Calculated properties

Mg2RhIn3 [Pmma], neutral Mg-site vacancy (V(Mg)) (10-fold site), 24-atom cell; r2SCAN; DOS near E_F (about ±0.4 eV): 0.388 states/eV per atom
BiSeBr, neutral Se-site vacancy (V(Se)) in a sheet, 36-atom cell; r2SCAN (remark: doubtful); electron affinity: 4.5 eV
Y3SbO6 [R-3]; r2SCAN; formation energy from the elements: -3.2 eV/atom
V2CrPd [Ama2]; PBEsol; bulk modulus B: 194 GPa
YScAl2N4(11-20) surface [R3m], 4.7 Å film; rev-vdW-DF2 (remark: doubtful: it includes the strain energy of another functional's geometry); surface energy: 2.5 J m⁻²
TaMo3(1 0 0) surface [C2/m], 7.9 Å film; HSE06; work function: 3.9 eV
Ti3CoPd2 [P4/mmm], neutral Co vacancy, 24-atom cell; AM05; DOS near E_F (about ±0.4 eV): 1.197 states/eV per atom; largest single-site spin moment (m_max): 0.006 Bohr magnetons
Ta2NbSiC4 [P3m1], Ge substituting for C (Ge(C)) (next to 1 Nb and 3 Ta), 1 in 16; HSE06; DOS near E_F (about ±0.4 eV): 0.301 states/eV per atom
SrMg2InSn [I4mm]; PET-MAD-S 1.6 (machine-learned potential); formation energy from the elements: -0.5 eV/atom
Co4PtNi(11-20) surface [P6/mmm], 8.0 Å film; PBEsol; work function: 5.0 eV
CoAlCl6, 2D slab; PBEsol; valence band maximum below the vacuum level: 6.8 eV
hexagonal RbAmCO$_{5}$ [P6$_{3}$/mmc], zirconium incorporated on the americium sublattice, 16.7% Zr doping; PBEsol+U; cell spin magnetic moment: 19 Bohr magnetons; largest single-site spin moment (m_max): 3.365 Bohr magnetons